Computed values

DFT (r2SCAN) gives Rb$_2$CuPdCl$_5$ in P4/mmm a formation energy of -1.39 eV per atom.